an adlayer of C6H6 on Mo/Si-terminated tetragonal MoSi2(110), 1.25 nm² cell / optB88-vdW//rev-vdW-DF2 (remark: not checked against measurements) / average chemisorption or physisorption energy per adsorbate at 0.8 per nm², negative if bound -0.82 eV / average chemisorption or physisorption energy per adsorbate at 1.6 per nm², negative if bound -0.82 eV / average chemisorption or physisorption energy per adsorbate at 2.4 per nm², negative if bound -0.80 eV / average chemisorption or physisorption energy per adsorbate at 3.2 per nm², negative if bound -0.77 eV
interstitial N2 molecule in a-InGaO with In:Ga = 1:5, charge 0, as an N2 molecule, with N bonded to no metal, and N bonded to no metal / r²SCAN (remark: a learned potential made the glass) / r(N–N) 1.094 Å / highest harmonic frequency from a partial Hessian of the defect atoms only 2396 cm⁻¹ / mean Bader charge on those nitrogen atoms -0.03 e
thermal ALD of Ru on Ru(0001) from Ru3(CO)12, then H2, doses: 10 Pa for 2 s then 100 Pa for 10 s, with 5 s purges / a mean-field microkinetic model on rev-vdW-DF2 (worse than guessing on published processes) (remark: this model missed its lab check; the model has no sink for the precursor's carbon, so any that stays limits growth; unlimited, CVD-like growth from an endless supply of gas, with solid C favoured) / net number of Ru atoms deposited per unit area per cycle at 200 °C 1200 atoms/nm² / net number of Ru atoms deposited per unit area per cycle at 300 °C 160000 atoms/nm² / net number of Ru atoms deposited per unit area per cycle at 400 °C 140000 atoms/nm²
OH-terminated a-SiO2, 4.1 OH/nm², etch step (*O)3SiF + HCl(g) → (*O)2SiClF + *OH (HCl breaking the Si-O back bond), at a site where one Si atom starts bonded to F at 1.58, O at 1.60, O at 1.61, O at 1.63 Å, 1.45 nm² cell / transition-state theory on ωB97M-V//r²SCAN+rVV10 with a CCSD(T) cluster correction (remark: r2SCAN+rVV10 missed its lab check on barriers; one patch of a glass that a learned potential made; one site of one small amorphous model; the reference surface relaxed to a lower form; the surface is metastable, as it has a lower form) / log10(rate/s⁻¹) per free site, from the gas at 1 Torr and 25 °C -19.2 / log10(rate/s⁻¹) per free site, from the gas at 1 Torr and 250 °C -10.0 / log10(rate/s⁻¹) per free site, from the gas at 1 Torr and 600 °C -5.1 / base-10 logarithm of the forward rate constant in s⁻¹ at 25 °C, with the adsorbed state as the initial state -12.9 / base-10 logarithm of the forward rate constant in s⁻¹ at 250 °C, with the adsorbed state as the initial state -2.2
m-HfO2(-111) fluorinated to 18.3 F per nm², ligand transfer F* + SiCl4 → Cl* + SiFCl3, which hands Cl to a top Hf atom (originally bonded to 5 F and 3 O), 1.31 nm² cell / r²SCAN+rVV10 (remark: other bonds change too; the product has a lower form; the starting site has a lower form; the surface is metastable, as it has a lower form) / difference in zero-point vibrational energy between the separated products and the separated reactants 0.01 eV
H_i in a-In-Zn-O (In:Zn = 5:1), mean over sites / HSE (remark: a learned potential made the glass; probably too shallow; leaves out levels buried in the valence band, so may be too shallow) / occupied KS level of H measured from the conduction-band minimum, q = -1 -1.49 eV
MoP (molybdenum monophosphide) (P-6m2, no. 187), Cu on the Mo site (CuMo) / RPBE on r²SCAN geometries (remark: not checked against measurements) / defect formation energy of dissolved Cu, chemical potentials fixed by bulk Cu and bulk Mo 2.28 eV
bare TiN(100), reaction [C4H9S]* + MoF6 → F* + [C4H9S]MoF5 at a full inhibitor layer of butanethiol (bound by BuSH → C4H9S* + ½ H2; 5.6 per nm²), less one molecule per cell,, 1.78 nm² cell / rev-vdW-DF2//r²SCAN+rVV10 (remark: not checked against measurements; the reference layer relaxed to a lower form) / reaction energy from the separated reactants to the separated products 0.22 eV
the gas-phase reaction Ru(dmbd)(CO)2 + cyclo[NHSiH2NHSiH2] → RuH(cyclo[NSiH2NHSiH2])(dmbd)(CO)2, second reactant: a molecular model of a silazane ring of two Si; surface modeled: silicon nitride; dmbd: 2,3-dimethylbutadiene / ωB97X-D3(BJ) / charge on the ruthenium centre in the product by Hirshfeld partitioning 0.33 e
non-crystalline In–Ga–Zn oxide with [In]:[Ga]:[Zn] = 4:2:3, O atom (bonded to 3 In and 1 Zn at 2.08 to 2.35 Å), defect-free, quenched sample 2 / r²SCAN (remark: such values missed their lab check; a learned potential made the glass) / NQCC C_Q for ¹⁷O 3.98 MHz / asymmetry parameter η of the electric field gradient tensor 0.59
Si3N4(0001) (β phase, NH2: 6.0 nm⁻², NH: 6.0 nm⁻²), surface N atom (bonded to H and Si, and to Hf of the adsorbate; accepting an H bond from N; 0.1 Å above the adsorbate-free surface's top heavy atom) beside the adsorbed product of the step N-H* + Hf(NEtMe)4 → N-Hf(NEtMe)3* + HNEtMe, coverage 0.67 per nm² / HSE06 ΔSCF on r²SCAN+rVV10 geometries (remark: its lab check passed, but had no case like this; the product may have lower forms) / N 1s binding energy (referenced to the vacuum level of the adsorbate-free surface, calibrated to one measured line) 400.31 eV / nitrogen 1s core-electron binding energy shift (ΔCEBE) from the same level in the substrate -0.12 eV
gas-phase dissociative ionization e⁻ + InMe2(NiPr2) → InMe2⁺ + NiPr2 + 2 e⁻ / ωB97M-V//ωB97X-D3(BJ) (remark: not checked against measurements) / 0 K thermochemical limit for the reaction 8.50 eV